Simulation summary

Within DFT-r2SCAN, Ga₃Au₄CuBa₂ in P4̄m2 is found to have a main component V_zz of the EFG tensor at Ba of 1.89 ×10²¹ V/m², an EFG asymmetry (Ba) of 0.83, a Ba quadrupolar coupling constant C_Q (absolute value) of 10.8 MHz, a maximum barium nuclear quadrupole resonance (NQR) frequency of 5.98 MHz, a main component V_zz of the EFG tensor at Cu of 2.68 ×10²¹ V/m² and an EFG asymmetry (Cu) of 0.00.

BaSbF₇ in P1̄ was studied in DFT-r2SCAN, where its C11 equals 74.2 GPa, its C12 equals 19.3 GPa, its C13 equals 12.2 GPa, its C22 equals 60.8 GPa, its C23 equals 20.4 GPa and its C33 equals 44.5 GPa.

Within DFT-r2SCAN, BaGeMoO₆ in P312 is found to have a hole effective mass in the ab plane of 4.5 m_0 and a m*_h,∥c of 1.4 m_0.

Zn₄Au₂Pt in Cmmm was studied in DFT-r2SCAN, where its DOS at the Fermi level equals 0.29 per eV per atom.

Within DFT-r2SCAN, CuLaP₂ in P4/nmm is found to have a ρ × λ (worst axis) of 486 ×10⁻¹⁶ Ω m².

Within r2SCAN+U, SrCo₂As₂O₈ in R3̄ is found to have a m_e* (DOS) of 0.25 m_0, an effective DOS N_c (T = 300 K) of 3.2e+18 cm^-3, an energy of the next same-spin conduction band above the lowest conduction band of 2.02 eV, an opposite-spin CB edge relative to the overall CB minimum of 0.19 eV, a m_h* of 16 m_0 and a density of states effective mass of holes of 16 m_0.

SnIn₂Mg₉ in P4/mmm was studied in DFT-r2SCAN, where its CIELAB lightness equals 91, its CIELAB red-green coordinate a* equals 1, its CIELAB b* equals 0.00 and its chroma C* equals 1.

Ga₅Ba₅Ge in P6̄m2 was studied in DFT-r2SCAN, where its shear modulus μ equals 20.1 GPa, its E equals 49.9 GPa, its Poisson's ratio σ equals 0.24, its mass density equals 5.53 g/cc, its modulus of hydrostatic compression equals 32.1 GPa and its elastic anisotropy (universal index) equals 0.11.

NbCrMnTe₄ in Cm was studied in DFT-r2SCAN, where its heat of formation equals -0.45 eV/atom.

Within r2SCAN+rVV10, AgRb₃I₂ in I4/mmm is found to have a volume of 47.9 Å^3/atom.

LaGdO2I2 in P4mm was studied in DFT-HSE06, where its calculated direct gap E_g^dir equals 4.51 eV and its calculated E_g (with SOC) equals 4.14 eV.

Within DFT-r2SCAN, Pt₉WMg₂ in P4/mmm is found to have an average QTAIM atomic volume of Mg of 5.0 Å3, an average QTAIM atomic volume of W of 12.3 Å3 and an average QTAIM atomic volume of Pt of 17.8 Å3.

AgNa₄ in I4₁/a was studied in DFT-r2SCAN, where its bare conduction-electron plasma energy E_p equals 4.18 eV, its first (lowest) plasmon energy equals 6.12 eV, its −ε′/ε″ (633 nm) equals 4.3, its percentage of solar radiation absorbed by an opaque slab equals 16 %, its daylight transmission at 10 nm thickness equals 70 % and its width of the energy range where the principal components of Re ε differ in sign equals 0.00 eV.

TaTiSb in I4/mmm was studied in DFT-r2SCAN, where its main component V_zz of the EFG tensor at Ti equals -3.29 ×10²¹ V/m², its EFG asymmetry (Ti) equals 0.12, its Ti quadrupolar coupling constant C_Q (absolute value) equals 19.6 MHz, its maximum titanium nuclear quadrupole resonance (NQR) frequency equals 4.20 MHz, its main component V_zz of the EFG tensor at Ta equals -29.0 ×10²¹ V/m² and its EFG asymmetry (Ta) equals 0.08.

Within DFT-r2SCAN, USc₂S₄ in Cmcm is found to have a distance between the nearest scandium and sulfur atoms of 2.55 Å and a distance between the nearest uranium and sulfur atoms of 2.80 Å.

Zn₃Mg₂Si in R3̄m was studied in DFT-r2SCAN (remark: metallic, and in good metals electrons carry most of the heat), where its Pugh's ratio B/G equals 3.25, its longitudinal sound velocity v_L equals 4.71 km s⁻¹, its v_t equals 2.20 km s⁻¹, its average speed of sound equals 2.47 km s⁻¹, its Debye temperature θ_D equals 290 K and its κ_ph,min equals 0.79 W/m·K.

InPd₄Sr in F4̄3m was studied in DFT-r2SCAN, where its Sr 4d partial density of states at the Fermi level per eV per Sr atom equals 0.16, its Pd 4d partial density of states at the Fermi level per eV per Pd atom equals 0.49, its In 5s partial density of states at the Fermi level per eV per In atom equals 0.080 and its In 5p partial density of states at the Fermi level per eV per In atom equals 0.16.

InRu₂Y₂ in Immm was studied in DFT-r2SCAN, where its real part of the dielectric function at 633 nm equals 2.3 and its Im(ε) at 633 nm equals 19.

Within r2SCAN+U, FeSiP₃O₁₁ in R3̄c is found to have a C11 of 104 GPa, a C12 of 8.2 GPa, a C13 of 23.6 GPa, a C33 of 180 GPa, a C44 of 26.2 GPa and a C14 of -2.0 GPa.

Within DFT-r2SCAN, K4Nb2Si8O23 in P-1 is found to have a per-atom electron population of the occupied O(2p) states of 5.1 and an occupied O 2p band center relative to the valence band maximum of -2.55 eV.

C₁₅H₁₂N₂O₆ in P1̄ was studied in r2SCAN+rVV10, where its m_e* (DOS) equals 8.7 m_0, its effective DOS N_c (T = 300 K) equals 6.4e+20 cm^-3, its gap to the next-higher conduction band equals 0.01 eV, its m_h* equals 17 m_0, its density of states effective mass of holes equals 9.6 m_0 and its N_v at 300 K equals 7.5e+20 cm^-3.

Pd₅TiP in P4/mmm was studied in DFT-r2SCAN, where its heat of formation equals -0.62 eV/atom.

EuTe in Pm-3m was studied in r2SCAN+rVV10, where its Eu 5d partial density of states at the Fermi level per eV per Eu atom equals 0.078, its Eu 4f partial density of states at the Fermi level per eV per Eu atom equals 0.30, its Te 5s partial density of states at the Fermi level per eV per Te atom equals 0.002 and its Te 5p partial density of states at the Fermi level per eV per Te atom equals 0.057.

Within r2SCAN+rVV10, Ba₃Ge₂Te₆ in I4/mmm is found to have an average Ba Bader charge of 1.45 e, an average Ge Bader charge of 0.39 e and an average Te Bader charge of -0.85 e.

Within DFT-r2SCAN, IrNiMg₄ in P4/mmm is found to have a per-atom electron population of the occupied Ni(3d) states of 9.1, a centroid of the occupied Ni 3d PDOS (E_F = 0) of -1.74 eV, a per-atom electron population of the occupied Ir(5d) states of 8.7 and a centroid of the occupied Ir 5d PDOS (E_F = 0) of -2.22 eV.

La2Ru2Zn3 in C2/m was studied in DFT-r2SCAN (remark: metallic, and in good metals electrons carry most of the heat), where its electronic heat conductivity λ_e at 300 K by the Wiedemann–Franz–Lorenz law equals 8.4 W/m·K, its Pugh's ratio B/G equals 3.02, its longitudinal sound velocity v_L equals 3.97 km s⁻¹, its v_t equals 1.90 km s⁻¹, its average speed of sound equals 2.14 km s⁻¹, its Debye temperature θ_D equals 234 K and its κ_ph,min equals 0.59 W/m·K.

Ir₄ZrMg₃ in P4/mmm was studied in DFT-r2SCAN, where its shear modulus μ equals 87.5 GPa, its E equals 225 GPa, its Poisson's ratio σ equals 0.28, its mass density equals 12.5 g/cc, its modulus of hydrostatic compression equals 173 GPa and its elastic anisotropy (universal index) equals 0.19.

TaRhSi in P21/m was studied in DFT-r2SCAN, where its CIELAB lightness equals 79, its CIELAB red-green coordinate a* equals 0.00, its CIELAB b* equals 3 and its chroma C* equals 3.

Within r2SCAN+U, CoCa₂F₇ in Pnma is found to have a main component V_zz of the EFG tensor at Co of 20.4 ×10²¹ V/m², an EFG asymmetry (Co) of 0.01, a Co quadrupolar coupling constant C_Q (absolute value) of 207 MHz and a maximum cobalt nuclear quadrupole resonance (NQR) frequency of 44.4 MHz.

Within DFT-r2SCAN, Pd₂Ge in Pnma is found to have a real part of the dielectric function at 633 nm of 0.47 and an Im(ε) at 633 nm of 22.

Within r2SCAN+rVV10, BaHI in P4/nmm is found to have a per-atom electron population of the occupied Ba(5p) states of 6.0, an occupied Ba 5p band center relative to the valence band maximum of -12.12 eV, a per-atom electron population of the occupied H(1s) states of 1.6, an occupied H 1s band center relative to the valence band maximum of -1.12 eV, a per-atom electron population of the occupied I(5p) states of 5.7 and an occupied I 5p band center relative to the valence band maximum of -2.01 eV.

Bi5Cu2O12 in C2/m was studied in DFT-r2SCAN, where its heat of formation equals -0.96 eV/atom.